formula; case; functional; remark; result
amorphous phase of In-Ga-Zn-O with 2:1:3 cation stoichiometry; In atom (bonded to 6 O at 2.09 to 2.52 Å), quenched structure 3, no defects; r2SCAN with semicore states; "such values missed their lab check, which had only other elements; a learned potential made the glass"; ¹¹⁵In NMR quadrupolar coupling parameter C_Q 230 MHz
a-In-Ga-O (cation ratio In:Ga = 2:1); "In atom (bonded to 6 O; 3.99 Å from the defect) at an O vacancy (charge 0; the missing O was bonded to 3 In and 1 Ga; nearest metals In at 2.0 Å, In at 2.1 Å, In at 2.1 Å, Ga at 2.3 Å and Ga at 4.0 Å)"; r2SCAN; "such values missed their lab check, which had only other elements; a learned potential made the glass; it may ionize in a larger cell"; "¹¹⁵In NMR quadrupolar coupling parameter C_Q 204 MHz; asymmetry ηQ of the quadrupole coupling tensor 0.33"
amorphous In-Ga-Zn oxide (In:Ga:Zn = 5:1:6); In atom (bonded to 6 O at 2.08 to 2.35 Å), defect-free, quenched sample 7; r2SCAN with semicore states; "such values missed their lab check, which had only other elements; a learned potential made the glass"; ¹¹⁵In NMR quadrupolar coupling parameter C_Q -228 MHz
amorphous InGaZnO4 of low density (5.53 g/cm³); "In atom (bonded to 5 O; 2.81 Å from the defect) at an O vacancy with one H 3.2 Å away (charge -1; as H on metal; the missing O was bonded to 3 In and 1 Ga; the metals nearest to the vacant site are Zn at 1.4 Å, In at 1.8 Å, In at 2.3 Å, Ga at 3.0 Å and Ga at 3.5 Å)"; r2SCAN; "such values missed their lab check, which had only other elements; a learned potential made the glass; metals trap two of the electrons, and in HSE06 such forms are almost never as stable as charge +1; includes a lasting rearrangement of the glass; the sign means little, as η is near 1"; "¹¹⁵In NMR quadrupolar coupling parameter C_Q -194 MHz; asymmetry ηQ of the quadrupole coupling tensor 0.96"
amorphous In-Ga-Zn oxide (In:Ga:Zn = 2:3:1); "In atom (with a share of the trapped electrons; neighbours O at 2.17, 2.21, 2.22, 2.23 and 2.30 Å; nearest metal Ga at 2.84 Å; 1.88 Å from the defect) at an O vacancy (charge 0; the missing O was bonded to 1 In and 2 Ga; nearest metals Ga at 1.5 Å, In at 1.9 Å, Ga at 2.4 Å, Ga at 3.3 Å and Ga at 3.7 Å)"; r2SCAN; "such values missed their lab check, which had only other elements; a learned potential made the glass; the sign means little, as η is near 1"; "¹¹⁵In NMR quadrupolar coupling parameter C_Q 92 MHz; asymmetry ηQ of the quadrupole coupling tensor 0.93"
amorphous phase of In-Ga-Zn-O with 3:2:1 cation stoichiometry; In atom (bonded to 5 O at 2.08 to 2.18 Å), quenched structure 3, no defects; LAK on r2SCAN geometries; "such values missed their lab check, which had only other elements; a learned potential made the glass"; ¹¹⁵In NMR quadrupolar coupling parameter C_Q 153 MHz
a-In-Ga-O (cation ratio In:Ga = 1:1); "In atom (bonded to 6 O; 3.90 Å from the defect) at an O vacancy holding one H (charge -1; as H on metal; the missing O was bonded to 3 In and 1 Ga; nearest metals Ga at 1.7 Å, In at 2.0 Å, In at 2.4 Å, In at 2.7 Å and In at 2.9 Å)"; LAK on r2SCAN geometries; "such values missed their lab check, which had only other elements; a learned potential made the glass; the structure isn't a minimum in HSE06; it may ionize in a larger cell; metals trap two of the electrons, and in HSE06 such forms are almost never as stable as charge +1; the sign means little, as η is near 1"; ¹¹⁵In NMR quadrupolar coupling parameter C_Q -197 MHz
a-In-Zn-O (cation ratio In:Zn = 1:3); "In atom (bonded to 5 O; 3.69 Å from the defect) (the higher in coupling of 2 such) at an O vacancy with one H 3.9 Å away (charge -1; as H on metal; the missing O was bonded to 1 In and 3 Zn; the metals nearest to the vacant site are Zn at 1.5 Å, Zn at 1.7 Å, Zn at 1.8 Å, Zn at 2.6 Å and Zn at 2.9 Å)"; r2SCAN; "such values missed their lab check, which had only other elements; a learned potential made the glass; metals trap two of the electrons, and in HSE06 such forms are almost never as stable as charge +1"; "¹¹⁵In NMR quadrupolar coupling parameter C_Q 276 MHz; asymmetry ηQ of the quadrupole coupling tensor 0.47"
amorphous phase of In-Ga-Zn-O with 2:1:1 cation stoichiometry; "In atom (with a share of the trapped electrons; neighbours O at 2.10, 2.14, 2.23 and 2.36 Å; nearest metal In at 2.86 Å; 3.39 Å from the defect) at interstitial H (charge -1; as a hydroxyl; nearest metals Zn at 2.6 Å, Ga at 2.7 Å, In at 2.7 Å, In at 2.7 Å and Zn at 3.1 Å)"; HSE06 on r2SCAN geometries; "such values missed their lab check, which had only other elements; a learned potential made the glass; it may ionize in a larger cell; metals trap two of the electrons, and in HSE06 such forms are almost never as stable as charge +1"; "¹¹⁵In NMR quadrupolar coupling parameter C_Q -282 MHz; asymmetry ηQ of the quadrupole coupling tensor 0.33"
amorphous In-Ga-Zn oxide (In:Ga:Zn = 1:2:1); "In atom (bonded to 6 O; 2.79 Å from the defect) at an O vacancy holding two H (charge +2; as one H on metal and a hydroxyl; the missing O was bonded to 2 Ga and 1 Zn; nearest metals Ga at 1.6 Å, Zn at 2.7 Å, Ga at 2.8 Å, Ga at 2.8 Å and Ga at 3.1 Å)"; r2SCAN; "such values missed their lab check, which had only other elements; a learned potential made the glass"; "¹¹⁵In NMR quadrupolar coupling parameter C_Q -204 MHz; asymmetry ηQ of the quadrupole coupling tensor 0.10"
amorphous phase of In-Ga-Zn-O with 4:1:1 cation stoichiometry; "In atom (bonded to 6 O; 3.63 Å from the defect) at an O vacancy (charge 0; the missing O was bonded to 4 In; nearest metals In at 1.6 Å, In at 1.9 Å, In at 2.0 Å, In at 2.7 Å and In at 3.6 Å)"; r2SCAN; "such values missed their lab check, which had only other elements; a learned potential made the glass"; "¹¹⁵In NMR quadrupolar coupling parameter C_Q -240 MHz; asymmetry ηQ of the quadrupole coupling tensor 0.71"
a-In-Ga-O (cation ratio In:Ga = 1:2); "In atom (bonded to 5 O; 2.61 Å from the defect) at interstitial H (charge -1; as a hydroxyl; nearest metals Ga at 2.5 Å, Ga at 2.6 Å, In at 2.6 Å, Ga at 2.8 Å and In at 2.8 Å)"; LAK on r2SCAN geometries; "such values missed their lab check, which had only other elements; a learned potential made the glass; metals trap two of the electrons, and in HSE06 such forms are almost never as stable as charge +1; includes a lasting rearrangement of the glass"; ¹¹⁵In NMR quadrupolar coupling parameter C_Q 181 MHz
a-In-Zn-O (cation ratio In:Zn = 5:1); "In atom (bonded to 4 O; 3.63 Å from the defect) at an O vacancy holding one H (charge +1; as H on metal; the missing O was bonded to 3 In; nearest metals In at 2.0 Å, In at 2.0 Å, In at 2.2 Å, Zn at 3.3 Å and In at 3.6 Å)"; r2SCAN; "such values missed their lab check, which had only other elements; a learned potential made the glass"; "¹¹⁵In NMR quadrupolar coupling parameter C_Q 276 MHz; asymmetry ηQ of the quadrupole coupling tensor 0.73"
a-In-Zn-O (cation ratio In:Zn = 2:1); "In atom (bonded to 4 O and 1 H; to 5 O without the defect; 2.21 Å from the defect) at an O vacancy holding one H (charge +1; as H on metal; the missing O was bonded to 4 In and 1 Zn; nearest metals Zn at 2.1 Å, In at 2.3 Å, In at 2.3 Å, In at 2.5 Å and In at 2.7 Å)"; r2SCAN; "such values missed their lab check, which had only other elements; a learned potential made the glass"; "¹¹⁵In NMR quadrupolar coupling parameter C_Q 186 MHz; asymmetry ηQ of the quadrupole coupling tensor 0.68"
amorphous phase of In-Ga-Zn-O with 3:1:1 cation stoichiometry; "In atom (bonded to 6 O; 3.69 Å from the defect) at an O vacancy holding one H (charge -1; as H on metal; the missing O was bonded to 2 In and 1 Ga; nearest metals In at 2.0 Å, Ga at 2.2 Å, In at 2.3 Å, In at 3.4 Å and Ga at 3.6 Å)"; r2SCAN; "such values missed their lab check, which had only other elements; a learned potential made the glass; metals trap two of the electrons, and in HSE06 such forms are almost never as stable as charge +1"; "¹¹⁵In NMR quadrupolar coupling parameter C_Q -244 MHz; asymmetry ηQ of the quadrupole coupling tensor 0.17"
amorphous phase of In-Ga-Zn-O with 1:1:4 cation stoichiometry; "In atom (bonded to 5 O; to 6 O without the defect; 2.44 Å from the defect) at an O vacancy (charge +2; the missing O was bonded to 1 In and 3 Zn; nearest metals Zn at 1.8 Å, Zn at 2.0 Å, Zn at 2.2 Å, In at 2.4 Å and Ga at 3.5 Å)"; HSE06 on r2SCAN geometries; "such values missed their lab check, which had only other elements; a learned potential made the glass"; ¹¹⁵In NMR quadrupolar coupling parameter C_Q -261 MHz
amorphous In-Ga-Zn oxide (In:Ga:Zn = 10:1:1); "In atom (bonded to 5 O; to 6 O without the defect; 2.13 Å from the defect) at an O vacancy (charge +2; the missing O was bonded to 4 In; nearest metals In at 2.1 Å, In at 2.2 Å, In at 2.5 Å, In at 2.6 Å and Zn at 3.4 Å)"; r2SCAN; "such values missed their lab check, which had only other elements; a learned potential made the glass; the sign means little, as η is near 1"; "¹¹⁵In NMR quadrupolar coupling parameter C_Q 160 MHz; asymmetry ηQ of the quadrupole coupling tensor 0.92"
a-In-Ga-O (cation ratio In:Ga = 3:1); "In atom (bonded to 5 O; to 6 O without the defect; 2.23 Å from the defect) at an O vacancy (charge 0; the missing O was bonded to 3 In; nearest metals In at 1.6 Å, In at 2.2 Å, In at 2.6 Å, In at 2.8 Å and Ga at 3.0 Å)"; r2SCAN; "such values missed their lab check, which had only other elements; a learned potential made the glass"; "¹¹⁵In NMR quadrupolar coupling parameter C_Q -104 MHz; asymmetry ηQ of the quadrupole coupling tensor 0.80"
amorphous In-Ga-Zn oxide (In:Ga:Zn = 3:1:2); "In atom (bonded to 6 O; 2.68 Å from the defect) at interstitial H (charge +1; as a hydroxyl; nearest metals Ga at 2.3 Å, In at 2.7 Å, In at 2.7 Å, In at 2.9 Å and In at 2.9 Å)"; LAK on r2SCAN geometries; "such values missed their lab check, which had only other elements; a learned potential made the glass; includes a lasting rearrangement of the glass"; ¹¹⁵In NMR quadrupolar coupling parameter C_Q 200 MHz
a-In-Zn-O (cation ratio In:Zn = 1:1); In atom (bonded to 5 O at 2.09 to 2.38 Å), quenched structure 7, no defects; LAK on r2SCAN geometries; "such values missed their lab check, which had only other elements; a learned potential made the glass"; ¹¹⁵In NMR quadrupolar coupling parameter C_Q -192 MHz
amorphous In-Ga oxide (In:Ga = 1:5); In atom (bonded to 5 O at 2.04 to 2.60 Å), defect-free, quenched sample 3; r2SCAN with semicore states; "such values missed their lab check, which had only other elements; a learned potential made the glass; the sign means little, as η is near 1"; ¹¹⁵In NMR quadrupolar coupling parameter C_Q -227 MHz
amorphous-phase In2O3; In atom (bonded to 6 O at 2.07 to 2.34 Å), quenched structure 6, no defects; r2SCAN with semicore states; "such values missed their lab check, which had only other elements; a learned potential made the glass"; ¹¹⁵In NMR quadrupolar coupling parameter C_Q 191 MHz
amorphous phase of In-Ga-Zn-O with 2:1:2 cation stoichiometry; In atom (bonded to 6 O at 2.05 to 2.48 Å), quenched structure 7, no defects; r2SCAN with semicore states; "such values missed their lab check, which had only other elements; a learned potential made the glass"; ¹¹⁵In NMR quadrupolar coupling parameter C_Q -336 MHz